Calculated properties

With rVV10, we obtain for cinnabar (mercury sulfide) a lowest optical phonon at the zone centre (negative if imaginary) of 35.16 cm⁻¹. With PBEsol, we obtain for TeO3 in R-3c (+3% uniaxial strain along [0001]) an energy relative to the unstrained cell of 6.053 meV/atom and a uniaxial stress, positive in tension of 5.778 GPa. With LDA, we obtain for 1T-tantalum disulfide (under biaxial strain of +2.4% in the (0001) plane, other dimensions fixed) a lowest optical phonon at the zone centre (negative if imaginary) of 214.8 cm⁻¹. Calculations on AsIn5Sb4 in I-4m2 with PET-MAD-S 1.6 (machine-learned potential) yield a bulk modulus of 46 GPa. With PBEsol, we obtain for LuTaO4 in I41/a a formation energy of -3.3 eV/atom. With r²SCAN+rVV10, we obtain for Au2AgZn in P4/mmm (at 6 GPa) a density of states within about 0.2 eV of the Fermi level of 0.248 states/eV per atom and a mean Fermi velocity of 11.28 10⁵ m/s. With r2SCAN, we obtain for Zn5Se2Te3 in R3m (remark: without LO-TO splitting) a highest zone-center phonon of 225 cm-1. Calculations on F8MgSb2 in C2/m with r²SCAN+D3(BJ) yield a calculated band gap of 5.4 eV. Calculations on L10 manganese aluminum ((110) in-plane biaxial strain of -2.4%) with PBEsol yield a calculated band gap of 0.0 eV. Calculations on AgTi2V in P42/mmc with HISS yield a volume of 16 Å³/atom. With LDA, we obtain for BeHSbSr in P3m1 an elastic constant C33 of 84.39 GPa, an elastic constant C44 of 46.99 GPa, a Poisson's ratio (Hill average) of 0.184, a longitudinal speed of sound in a polycrystal of 4.824 km/s, a transverse speed of sound in a polycrystal of 3.002 km/s and an elastic Debye temperature of 377.6 K. With r2SCAN, we obtain for Nb2NiAl8 in P4/mmm a resistivity at 300 K of 39 μΩ cm. With MS-B86bl, we obtain for Sr3AsIBr2 in P4/mmm a hole mass (harmonic mean over directions) of 0.471 m_e. Calculations on CsGaCdBr6 in P312 (on the lattice of CsScCdBr6) with PBEsol (remark: without LO-TO splitting) yield a highest zone-center phonon of 195 cm-1. Calculations on AlGa3N4 in R3m (+1.6% [11-20] uniaxial strain) with HSE06 yield a lowest optical phonon at the zone centre (negative if imaginary) of 107.2 cm⁻¹. Calculations on AuBaO2 in C2/m with PBEsol yield a shear modulus (Hill average) of 26.00 GPa, a Young's modulus (Hill average) of 70.64 GPa, a Poisson's ratio (Hill average) of 0.358, a longitudinal speed of sound in a polycrystal of 3.690 km/s and a transverse speed of sound in a polycrystal of 1.734 km/s.